Simulation summary

LaYAl6 [P-6m2] was studied in DFT-r2SCAN, where its bulk modulus K equals 69 GPa.